Task: estimate the DFT-PBEsol result for MgZnPbMnO6 (space group R3).
Answer: enthalpy of mixing ΔH_mix from the R3 end members Mg2PbMnO6 and Zn2PbMnO6 6.554 meV per atom, ν_VRH 0.316, v_L (polycrystal) 6.218 km/s, transverse acoustic velocity v_T in polycrystalline form 3.225 km/s and θ_D from the mean sound velocity 485.5 K